{"formula": "monoclinic La4Al2O9", "sg": "P21/c", "case": "Zr_La defect, crystallographic site 4e, x/a = 0.47, y/b = 0.58, z/c = 0.19", "xc": "HSE06", "charge-state transition level (+/0) referenced to the VBM [eV]": 5.12, "charge-state transition level (+/0) under the CBM [eV]": 0.59, "charge-state transition level (0/-) referenced to the VBM [eV]": 5.44, "charge-state transition level (0/-) under the CBM [eV]": 0.28}
{"formula": "silicon-I", "case": "B_Si-In_Si complex", "xc": "HSE06", "charge-state transition level (0/-) referenced to the VBM [eV]": 0.22, "charge-state transition level (0/-) under the CBM [eV]": 0.92, "charge-state transition level (-/2-) referenced to the VBM [eV]": 0.60, "charge-state transition level (-/2-) under the CBM [eV]": 0.54}